W-Co-Cu compound W2CoCu in Pmm2, constrained to the W2CoPt lattice
functional: AM05
density of states N(E) averaged over approximately EF ± 0.2 eV: 0.834 states/eV per atom
average vF: 3.178 10⁵ m/s

ordered Cd0.75Zn0.25S0.75Te0.25 in R3m
functional: PET-OMAD-S (machine-learned potential)
formation energy from the elements: -0.57 eV atom⁻¹

Sr-Mg-Sn compound SrMgSn in Pnma
functional: N12
calculated band gap: 0.00 eV

magnesium cadmium sulfide (MgCd5S6) in Cm, -3.6% biaxial strain parallel to (010), zero out-of-plane strain
functional: DFT (r2SCAN)
ΔE vs. the undeformed cell: 28.91 meV per atom
half-trace of the in-plane stress tensor (compression negative): -5.525 GPa

Mo2ZrSiC4 in P3m1
functional: PET-OMat-S (machine-learned potential)
second-order elastic constant C44: 67.33 GPa
isotropic Poisson ratio (VRH): 0.327
polycrystalline longitudinal sound velocity: 7.028 km/s
vt (polycrystal): 3.562 km/s
Debye characteristic temperature from elastic data: 505.3 K

Al-Ni-Cu compound AlNiCu2 in Pmm2, constrained to the IrNiCu2 lattice
functional: DFT (r2SCAN)
average nearest-neighbor distance: 2.523 Å
mean bond length between the Al site and its 12 nearest neighbours: 2.576 Å

VSCl in C2/m
functional: DFT-LDA
density of states N(E) averaged over approximately EF ± 0.2 eV: 0.773 states/eV per atom
maximum local spin moment: 0.000 μ_B

ordered Mg0.25Zn0.75SiO3 in C2
functional: HSE12s
remark: doubtful: it includes the strain energy of another functional's geometry
alloy formation enthalpy from the Ibam parent compounds ZnSiO3 and MgSiO3: -1.712 meV per atom

Cd3Be2SeTe4 in I-4m2
functional: PBEsol+U
CBM effective mass: 0.09 m0

Ga5B3N6As2 in P3m1
functional: DFT (PBEsol)
volumetric mass density: 5.523 g/cm^3
average nearest-neighbor distance: 1.824 Å
a-axis length: 3.012 Å
c lattice constant: 23.54 Å
avg. 1NN shell distance (B site): 1.731 Å

Mn2BaPAs in I4mm
functional: DFT (PBEsol)
volume: 18.5 A^3/atom

titanium zinc nitride (Ti3ZnN2) in P63/mmc
functional: DFT (PBEsol)
bulk modulus: 177 GPa

BeZnGe2N4 in I-4
functional: r2SCAN+D3(BJ)+SOC
formation energy from the elements: -0.56 eV atom⁻¹

gadolinium gallium oxide (GdGa3O6) in R3, +1.2% uniaxial strain parallel to [0001]
functional: PBEsol+SOC
maximum local spin moment: 6.736 μ_B
maximum on-site orbital magnetic moment (absolute value): 0.018 μ_B

Al2SiO5 in Cmcm, constrained to the Al2TiO5 lattice
functional: DFT (PBEsol)
frequency of the lowest Γ-point optical mode (negative values denote imaginary frequencies): 125.9 1/cm
average ε∞: 3.261
n_avg (long-wavelength limit, mean over directions): 1.806
measured: unstrained Al2SiO5 (phase not stated): refractive index = 1.66 (at 589 nm, orthorhombic)

ordered Sr0.5Ca0.5La2InN in I4/mmm, +1.2% uniaxial strain parallel to [110]
functional: r2SCAN+SOC
calculated band gap: 0.00 eV

Ti6HfNb2In3 in Cmmm, -2.4% biaxial strain in the (001) plane
functional: DFT (r2SCAN)
a-axis length: 4.666 Å
b: 13.95 Å
c lattice constant: 6.768 Å
volumetric mass density: 7.509 g/cm^3
average nearest-neighbor distance: 2.823 Å
minimum first-shell coordination distance d_min of Ti: 2.782 Å

ScBa2O3F in P4/nmm, constrained to the Ba2YO3F lattice
functional: hybrid DFT (HSE06)
average nearest-neighbor distance: 2.318 Å
mean bond length between the Sc site and its 5 nearest neighbours: 2.153 Å

Sb3GaPAs3 in R3m, constrained to the In3GaPAs3 lattice
functional: DFT (PBEsol)
density of states N(E) averaged over approximately EF ± 0.2 eV: 0.405 states/eV per atom

BiOF in P63mc
functional: DFT (PBEsol)
remark: doubtful: two programs disagree under PBEsol
static k value: 72.0

cesium sodium mercury fluoride (Cs2NaHgF6) in Fm-3m, at a pressure of 4 GPa
functional: MS2
remark: doubtful: a missing or small moment may come from starting with too little spin, or none
calculated band gap: 0.00 eV

Rh-Pt-Al compound Rh2PtAl in P4/mmm
functional: DFT (PBEsol)
Debye characteristic temperature from elastic data: 397.4 K

indium manganese mercury fluoride (In2MnHgF6) in Fm-3m
functional: hybrid DFT (HSE06)
frequency of the lowest Γ-point optical mode (negative values denote imaginary frequencies): -85.33 1/cm

RbKF2 in R-3m
functional: DFT (r2SCAN)
frequency of the lowest Γ-point optical mode (negative values denote imaginary frequencies): 94.31 1/cm